With PBE, we obtain for Ni3FeB2 (space group Fmm2) a formation energy of -0.25 eV/atom.
With PET-OMat-S (machine-learned potential), we obtain for HgCd3Se4 (space group R-3m) a formation energy of -0.37 eV/atom.
With PBEsol, we obtain for Pb2SSe (space group R-3m) a formation energy of -0.54 eV/atom.
With PW91, we obtain for AlGaIn2O6 (space group R3) (remark: doubtful: it includes the strain energy of another functional's geometry) a formation energy of -1.97 eV/atom.
Calculations on W2S3Se (space group P3m1) with rVV10 yield a formation energy of -0.77 eV/atom.
With LDA, we obtain for YCd2CP (space group P4mm) (remark: doubtful: it includes the strain energy of another functional's geometry) a formation energy of 0.04 eV/atom.
With rev-vdW-DF2, we obtain for TiZnPbO4 (space group I4mm) a formation energy of -1.79 eV/atom.
In the lab, InTe (I4/mcm) shows a formation enthalpy of -17.2 kcal/mol (298 K). With r²SCAN+D3(BJ), we obtain for InTe (space group R3m) a formation energy of -0.45 eV/atom.